Crystal  Symmetry  Case  Method  Result
Hg3ZnSeSTe2  Amm2, no. 38  -  HSE06  hole effective mass mh* harmonically averaged over directions 0.086 m_e; energy relative to the composition-weighted average of Hg3ZnSe2Te2 and Hg3ZnS2Te2 in their Amm2 forms -2.904 meV atom⁻¹
Ga5Al3N7Sb  P3m1, no. 156  -  r2SCAN  volume 13 Å³/atom
Pb6CdSTe6  R3m, no. 160  (0001)-plane biaxial strain: +0.75%  HSE06  computed smallest direct gap 1.023 eV; E_strain 0.766 meV atom⁻¹; average in-plane stress (tensile positive) 0.500 GPa
TaAu  P4/nmm, no. 129  superlattice with a 4 + 4 repeat  LDA  heat of formation -0.1 eV per atom
TaPt2SSe5  P3m1, no. 156  ε_biax = +1.6% in the (0001) plane, all other strains zero  HSE12+SOC  density of states within about 0.2 eV of the Fermi energy 0.198 states/eV per atom
LaPt4Zn  P-6m2, no. 187  -  r2SCAN+SOC  heat of formation -0.8 eV per atom
HfZr2PtS8  C2/m  -  PBEsol  Debye temperature ΘD from the average sound velocity 259.1 K
eta-AuSn4  Ccce, no. 68  (001)-plane biaxial strain: +1.6%  LDA  density of states within about 0.2 eV of the Fermi energy 0.485 states/eV per atom